DFT results

Crystal & Symmetry & System & Method & Result & lab value \\
\hline
Ca3Hf2S7 & I4/mmm & lattice fixed to that of Ca3Hf2Se7 & DFT-HSE06 & calculated lowest direct bandgap 1.962 eV & - \\
CsKInBi & R3m & - & PET-OMAD-S (machine-learned potential) & average volume per atom 42 A^3/atom & - \\
bixbyite nickelic oxide & - & - & DFT-r2SCAN & density ρ 5.950 g/cm^3; mean NN distance 1.864 angstrom; lattice parameter a 9.039 angstrom; mean bond length between the Ni site and its 6 nearest neighbours 1.947 angstrom & Ni2O3 (phase not stated): density 4.84 g/cm³ \\
FePtAl & P63/mmc & - & BEEF-vdW & net magnetic moment μ 0.9 Bohr magnetons per atom & - \\
Hf5Se9Te & P3m1 & - & vdW-DF-cx & average DOS within approximately ±0.4 eV of the Fermi level 0.167 states/eV per atom & - \\
Pt2Cu7 & P-31m & - & EAM (force field) & average volume per atom 12 A^3/atom & - \\
AuHg2GaSe3S & Cm & - & DFT-HSE06 & calculated lowest direct bandgap 0.484 eV & - \\
Cu4PbSiS4Se2 & Cm & - & SevenNet-0 (machine-learned potential) & average volume per atom 21 A^3/atom & - \\